NaSrAs (P-62m) by PBEsol -> formation energy -0.87 eV/atom
rock-salt SrO (Fm-3m), +0.75% biaxial strain in the (001) plane by GLLB-SC (remark: doubtful) -> mean electron effective mass 0.58 m_e; vs lab value: unstrained SrO (Fm-3m): electron mass 0.77 m_e (polaron, Hall mobility)